First-principles data

| crystal | symmetry | functional | result | experiment |
|---|---|---|---|---|
| Mg2Rh4H11 | I4/mmm | DFT (r2SCAN) | computed energy gap 0.00 eV | - |
| Cs2TaOF5 | I4mm | DFT (r2SCAN) | ε_∞ (r2SCAN) 2.21 | - |
| Ba3Ag2AuP3 | Cmcm | r2SCAN+rVV10 | formation enthalpy -0.94 eV/atom | - |
| CsCuCl3 | R-3 | r2SCAN+rVV10 | computed energy gap 1.19 eV | CsCuCl3 (hexagonal, P6122): optical gap 2.2 eV (film, 298 K, direct, UV-Vis Tauc plot) |
| Zr2InH | I4/mcm | DFT (r2SCAN) | net spin moment 0.00 μB per atom | - |
| Re2BeSi3 | C222 | DFT (r2SCAN) | density ρ 10.50 g/cc; cohesion energy 5.85 eV/atom | - |
| ZrNb3 | P4/nmm | DFT (r2SCAN) | cell volume per atom 19.3 Å³ per atom | - |
| Cd2As3I | C2/c | hybrid DFT (HSE06) | computed direct gap E_g^dir 1.84 eV | - |
| spinel CuCo2Se4 | Fd-3m | r2SCAN+rVV10 | net spin moment 0.00 μB per atom | - |
| RbLiSiF6 | F-43m | DFT (r2SCAN) | net spin moment 0.00 μB per atom | - |
| KPt4BAs2 | P4/mmm | DFT (r2SCAN) | net spin moment 0.00 μB per atom | - |
| Cs2CdF4 | I4/mmm | r2SCAN+rVV10 | density ρ 5.23 g/cc; ΔE vs. competing phases -7 meV per atom; cohesion energy 3.75 eV/atom | - |